Computed values

PBEsol gives Sr4BaS5 in I4/mmm a formation enthalpy of -2.2 eV per atom.

PBEsol gives orthorhombic Hg₂CdSe₂Te in Imm2 (same cell size and shape as MgHg₂Se₂Te) a lowest zone-center optical phonon frequency (negative if imaginary) of 20.84 cm-1.

HSE06 predicts that cubic GeC₂N₄ in Pn3̄m has a calculated band gap Eg of 5.7 eV.

PBEsol+D3(BJ)-ATM predicts that tetragonal Cd₄SSe₂Te in P4̄m2 (at a pressure of 2 GPa) has a lowest zone-center optical phonon frequency (negative if imaginary) of 20.95 cm-1.

LDA gives cubic InAu₃ in Pm3̄m (remark: without LO-TO splitting) a highest phonon wavenumber at q = 0 (without LO–TO splitting) of 161 cm-1.

PBEsol predicts that tetragonal AlB₂N₂P in I4̄m2 (at a pressure of 10 GPa) has a lowest zone-center optical phonon frequency (negative if imaginary) of 273.4 cm-1, a directionally averaged lattice thermal conductivity κL at room temperature of 121.5 W m-1 K-1, a lattice contribution to the thermal conductivity normal to the c axis at room temperature of 135.5 W m-1 K-1 and an orientation-averaged phonon thermal conductivity at room temperature for isotopically pure material of 125.8 W m-1 K-1.

PBE0 gives tetragonal SnSiO₄ in I4̄ a calculated band gap Eg of 6.0 eV.

PBEsol gives orthorhombic Ir₂NiMn₃Hf₆ in Immm a cell volume per atom of 16 Å³/atom.

r2SCAN+rVV10 gives monoclinic NbSn₂Te₆ in C2/m a DOS near EF (about ±0.2 eV) of 0.408 states/eV per atom, a Voigt–Reuss–Hill shear modulus of 15.84 GPa, an E_Hill of 40.54 GPa and a VRH Poisson's ratio of 0.279.

r2SCAN predicts that tetragonal Zr₂YN₃ in I4/mmm (+1% biaxial strain parallel to (001), zero out-of-plane strain) has a lowest zone-center optical phonon frequency (negative if imaginary) of 174.9 cm-1.

optB88-vdW gives rhombohedral Sc₂SbAs in R3̄m a cell volume per atom of 23 Å³/atom.

r2SCAN predicts that rhombohedral Cd₄SSe₃ in R3m ((0001) biaxial strain, ε = -1%) has a calculated smallest direct gap of 1.049 eV.